Simulation summary

crystal & symmetry & case & theory & result & expt. \\
\hline
Fe$_{3}$Ni$_{4}$(001) slab & C2/m & 11.6 Å film & EAM (force field) & surface energy γ 1.93 J/m^2 & - \\
aluminium arsenide(110) slab & - & 16.2 Å film & hybrid DFT (HSE06) & calculated band gap E$_{g}$ 1.73 eV & bulk AlAs (F-43m): band gap = 2.23 eV \\